Calculated properties

Q: What does PBEsol on HSE06 geometries give for the Se_O defect in m-ZrO2 (charge -1, spin 1/2, on the O site with 3 Zr at a mean 2.09 Å, about C1 symmetry, nucleus: Zr with 7 O at 2.04 to 2.34 Å and 1 Se at 3.42 Å, 4.03 Å from the atom with the most spin) (remark: hardly checked against measurements for such a metal; much of the isotropic part may be the PAW potential's error; the isotropic part is numerically unsure by about 3 MHz; the orbital term is left out, and may be large; the isotropic part lacks core polarization)?
A: The a_iso(⁹¹Zr) is 1.55 MHz.